First-principles data

InCl3 on an amorphous HfO2 film surface with [OH] = 6.7 nm⁻², 0.84 intact molecules per nm² | HSE06-D3//r2SCAN+rVV10 (remark: not checked against measurements; one small patch, and a learned potential made the glass; counts from the monomer, though the vapour can be largely dimers) | adsorption energy (negative if bound): -2.48 eV
hexafluoroacetylacetone (enol) adsorbed on amorphous Al2O3 with 7.2 OH per nm², 0.90 intact molecules per nm² | rev-vdW-DF2//r2SCAN+rVV10 (remark: not checked against measurements; one small patch, and a learned potential made the glass; the surface is metastable, as it has a lower form) | adsorption energy (negative if bound): -1.18 eV
AlH(CH3)Cl surface species on a RuAl(100) slab with aluminum termination | rev-vdW-DF2 (remark: this method missed its lab check) | adsorption energy E_ads (negative = bound): -2.28 eV | formation energy ΔE_f with respect to solid aluminum and gaseous CH4, HCl and H2: -2.31 eV
1,3-dimethylimidazol-2-ylidene adsorbed on Si(100)-(2×1), with one OH and one H on each dimer, and every OH on the same side of the row, coverage 0.85 per nm², intact | ωB97M-V//r2SCAN+rVV10 (remark: not checked against measurements; at best metastable, as a reacted form is lower in r2SCAN+rVV10) | adsorption energy (negative if bound): -0.88 eV
MoOCl4 adsorbed on amorphous SiO2 with 4.1 Si-CH3 per nm², coverage 0.69 per nm², intact | RPA+rSE@PBEsol//r2SCAN+rVV10 (remark: not checked against measurements; one small patch, and a learned potential made the glass) | adsorption energy (negative if bound): -0.56 eV
TiCl4 adsorbed on bare Ge(100), with buckled dimers (p(2×2)), coverage 0.78 per nm², intact | RPA+rSE@PBEsol//r2SCAN+rVV10 (remark: not checked against measurements) | adsorption energy (negative if bound): -1.36 eV
WF6 on free-standing graphene, 0.77 intact molecules per nm² | r2SCAN+rVV10 (remark: not checked against measurements) | adsorption energy (negative if bound): -0.34 eV
CH2CHCHCH2 adsorbed on the Mo (110) facet | RPBE//rev-vdW-DF2 (remark: the same calculation in rev-vdW-DF2 missed its lab check) | adsorption energy E_ads (negative = bound): -1.49 eV | formation energy w.r.t. CH4(g) + H2(g): 3.58 eV
CH3F surface species on a CoSi2(111) slab with silicon termination | r2SCAN+rVV10//rev-vdW-DF2 (remark: the same calculation in rev-vdW-DF2 missed its lab check) | adsorption energy E_ads (negative = bound): -0.20 eV | formation energy taking CH4(g), HF(g) and H2(g) as reference states: 1.00 eV
HCl on the Mo/Si-terminated (110) surface of tetragonal MoSi2 | RPBE//rev-vdW-DF2 (remark: the same calculation in rev-vdW-DF2 missed its lab check; some starts fell apart, so it may be short-lived) | adsorption energy E_ads (negative = bound): -0.04 eV
Hf(OMe)4 adsorbed on bare RuO2(110), 0.85 intact molecules per nm² | rev-vdW-DF2 (remark: the same calculation in r2SCAN+rVV10 missed its lab check; counts from the monomer, though the vapour can be largely dimers) | adsorption energy (negative if bound): -3.60 eV
O3 adsorbed on the hydroxylated anatase TiO2 (001) surface (4.7 terminal OH nm⁻²), 0.78 intact molecules per nm² | HSE06-D3//r2SCAN+rVV10 (remark: not checked against measurements; the real surface's reconstruction is left out) | adsorption energy (negative if bound): -0.20 eV
Co(tmeda)Cl2 adsorbed on Al/Co-terminated CoAl(110), tmeda: tetramethylethylenediamine | RPBE//rev-vdW-DF2 (remark: the same calculation in rev-vdW-DF2 missed its lab check; may include the slab's own magnetism; some starts fell apart, so it may be short-lived) | adsorption energy E_ads (negative = bound): -0.16 eV | reaction energy of formation from solid cobalt and the gases CH4, NH3, HCl and H2: 6.50 eV
SiMe3Cl adsorbed on bare monoclinic WO3(001), 0.92 intact molecules per nm² | r2SCAN+rVV10 (remark: not checked against measurements) | adsorption energy (negative if bound): -0.80 eV
Al(CH3CH(CH2)CH3)3(ads) on Al3Sc(111) terminated by a mixed Al/Sc layer | optB88-vdW//rev-vdW-DF2 (remark: the same calculation in rev-vdW-DF2 missed its lab check) | adsorption energy E_ads (negative = bound): -1.68 eV | E_form (ref. Al(s), CH4(g), H2(g)): 5.89 eV
Hf(MeCp)2Me(OMe) adsorbed on hydroxylated monoclinic ZrO2(-111), with 4.5 bridging OH per nm², coverage 0.75 per nm², intact | HSE06-D3//r2SCAN+rVV10 (remark: not checked against measurements) | adsorption energy (negative if bound): -1.91 eV